Calculated properties

Within r2SCAN, ditin trioxide (R3̄) is found to have a net spin moment of 0.0 μB/atom.
Within vdW-DF3-opt2, 1T-rhodium ditelluride (P3̄m1) is found to have a net spin moment of 0.0 μB/atom.
Within r2SCAN, chromium orthoniobate (C2/m) is found to have a net spin moment of 0.0 μB/atom.
Within r2SCAN+rVV10, Y₂GeAs (R3̄m) is found to have a net spin moment of 0.0 μB/atom.
Within r2SCAN, Cs2CeO3 (Cmc21) is found to have a net spin moment of 0.0 μB/atom.
Within r2SCAN+rVV10, HgAu₂SnS₄ (I4̄2m) is found to have a net spin moment of 0.0 μB/atom.
ScCrOSe2 (Pnma) was studied in r2SCAN, where its net spin moment equals 0.6 μB/atom.
Within rev-vdW-DF2, BiTeS₄ (P2/m) is found to have a net spin moment of 0.0 μB/atom.
NbMoC (Fdd2) was studied in r2SCAN, where its net spin moment equals 0.0 μB/atom.
Sc₃SbTe₃ (I4₁32) was studied in r2SCAN+rVV10, where its net spin moment equals 0.0 μB/atom.
Sn₅Se₆ (C2/m) was studied in optB86b-vdW, where its net spin moment equals 0.0 μB/atom.
Hf₄PdCu (Cmmm) was studied in r2SCAN, where its net spin moment equals 0.0 μB/atom.
Within r2SCAN+rVV10, CdSnSbP (Cc) is found to have a net spin moment of 0.0 μB/atom.
Within r2SCAN, BaPtIn₃ (I4mm) is found to have a net spin moment of 0.0 μB/atom.
Within vdW-DF3-opt2, Sc₂GeTe₄ (R3̄m) is found to have a net spin moment of 0.0 μB/atom.
Within r2SCAN0, Sr₂O(SO₄) (C2/m) is found to have a net spin moment of 0.0 μB/atom.
CsMoO₂F₃ (Imma) was studied in HSE06, where its net spin moment equals 0.0 μB/atom.
Fe₃Rh (P4/mmm) was studied in r2SCAN, where its net spin moment equals 2.4 μB/atom. Experiment gives Fe0.75Rh0.25 (alloy) a saturation moment per atom of 2.39 μB (0 K).
Within r2SCAN, YSc2O4 (Cmcm) is found to have a net spin moment of 0.0 μB/atom.
Nd2Cu2Cd (Cmmm) was studied in r2SCAN (remark: 4f moments left out), where its net spin moment equals 0.0 μB/atom.
Within r2SCAN+rVV10, ordered Hf₀.₅Ti₀.₅N (P4/mmm) is found to have a net spin moment of 0.0 μB/atom.
M'-type yttrium orthotantalate was studied in r2SCAN+rVV10, where its net spin moment equals 0.0 μB/atom.
CuHg₂BS₄ (I4̄) was studied in r2SCAN, where its net spin moment equals 0.0 μB/atom.
Within r2SCAN+rVV10, V₃SCl₇ (P3m1) is found to have a net spin moment of 0.0 μB/atom.
HfZnGa (P6̄m2) was studied in r2SCAN, where its net spin moment equals 0.0 μB/atom.
CuCdAlS₃ (Cm) was studied in HSE06, where its net spin moment equals 0.0 μB/atom.
Within r2SCAN, Sc2Fe3Al (P63/mmc) is found to have a net spin moment of 0.0 μB/atom.
Sr₄SnN₄ (P1̄) was studied in r2SCAN, where its net spin moment equals 0.0 μB/atom.
Within r2SCAN, Mn5Co2 (R-3m) is found to have a net spin moment of 0.0 μB/atom.
Ho₃Fe₄Ge₄ (Immm) was studied in r2SCAN (remark: 4f moments left out), where its net spin moment equals 0.0 μB/atom.
alpha-Bi₅O₇I was studied in r2SCAN, where its net spin moment equals 0.0 μB/atom.
Within r2SCAN, Ni₂ZnSi₂ (P3̄m1) is found to have a net spin moment of 0.0 μB/atom.